Task: estimate the r2SCAN+rVV10 result for a free-standing (101) film of 5 cation layers cut from tetragonal (P42/nmc) HfO2 (indexed on a 3.6 × 3.6 × 5.2 Å cell, with 2 × (O replaced by NH) on each face per 45 Å² cell) (remark: not checked against measurements; it may have no barrier to the lower form; sensitive to the arrangement of H; only metastable; the k-mesh can miss a band edge).
Answer: depth of the bulk conduction band minimum below the mean vacuum level of the two faces 1.52 eV